{"compound": "Zr3TaN4", "space_group": "R-3m", "system": "neutral N vacancy (next to 6 Zr), 32-atom cell, from the pure elements", "method": "MACE-MPA-0 (machine-learned potential)", "formation energy E_f [eV]": 2.75}
{"compound": "SnGaAg₂Sr(010)", "space_group": "Imm2", "system": "d_slab = 6.7 Å", "method": "hybrid DFT (HSE06)", "calculated energy gap [eV]": 0.00}
{"compound": "PtRu₂Ti₃(101)", "space_group": "P4/mmm", "system": "d_slab = 5.9 Å", "method": "hybrid DFT (HSE06)", "remark": "doubtful: it includes the strain energy of another functional's geometry", "surface energy [J/m²]": 2.57}
{"compound": "Cs2LiBiCl6", "space_group": "Fm-3m", "system": "As substituting for Bi, 1 in 4", "method": "DFT (r2SCAN)", "lattice parameter a [Å]": 10.54, "average distance from the impurity site to the 6 nearest atoms [Å]": 2.522, "ΔV_atom/V_atom [%]": -1.286}